First-principles data

Q: What does r²SCAN give for AlAuCaGa (Amm2)?
A: The minimum Au–Al interatomic distance is 2.62 Å, the shortest Ga–Ga bond length is 2.68 Å and the minimum Ca–Au interatomic distance is 2.94 Å.

Task: estimate the r²SCAN result for O₆TeY₂ (P2₁2₁2₁).
Answer: hole effective mass along c 19 m_0, hole effective mass along the b axis 19 m_0 and effective hole mass parallel to a 20 m_0

Q: What does r²SCAN+rVV10 give for L-FOSb?
A: The O NQCC (absolute value) is 4.42 MHz, the O NQR frequency ν_NQR (highest line) is 1.30 MHz, the electric field gradient V_zz at F is 11.7 ×10²¹ V/m² and the (V_xx − V_yy)/V_zz at the F site is 0.15.

Q: What does r²SCAN+U shifted to the HSE06 gap give for CrF₈In₂Sr (P1̄)?
A: The refractive index in the long-wavelength limit is 1.66, the ion-clamped dielectric constant is 2.75, the index of refraction at 589 nm is 1.69, the Δn(λ → ∞) is 0.151, the birefringence Δn at 589 nm is 0.186 and the ν_d is 24.

Q: What does r²SCAN give for Ni9RhPt2 (P4/mmm)?
A: The magnitude of the Ni spin magnetic moment with spin-orbit coupling is 0.93 μB, the magnitude of the Rh spin magnetic moment with spin-orbit coupling is 0.90 μB, the magnitude of the Pt spin magnetic moment with spin-orbit coupling is 0.36 μB and the net μ_spin (SOC) is 9.39 μB per formula unit.

Q: What does r²SCAN give for La3CoCu (P-1)?
A: The stiffness coefficient c45 is -0.2 GPa, the stiffness coefficient c46 is -0.9 GPa and the stiffness coefficient c56 is 2.9 GPa.

Q: What does r²SCAN+rVV10 give for CmBr₂F (R3m)?
A: The Cm-site μ_spin magnitude (incl. SO coupling) is 6.28 μB and the net μ_spin (SOC) is 6.84 μB per formula unit.

Q: What does r²SCAN+U shifted to the HSE06 gap give for Mn2V3Sb(PO4)6 (P1)?
A: The direct-transition absorption onset at α = 1 × 10⁴ cm⁻¹ is 3.27 eV, the calculated offset of the absorption onset above the band gap is 0.06 eV, the direct-transition absorption onset at α = 10 × 10⁴ cm⁻¹ is 5.52 eV, the 589 nm absorption coefficient due to k-conserving transitions is 0.00 per μm and the η_max of an ideal 0.5 μm thick solar cell (direct transitions only) is 1.0 %.